Crystal	Symmetry	Case	Method	Result	observed
Ti3SnN2	P63/mmc	(10-11) surface	DFT-r2SCAN	surface energy σ 1.39 J m-2	-
tetragonal BiOCl	-	-	DFT-HSE06	calculated Eg 3.57 eV	band gap 3.21 eV (undoped)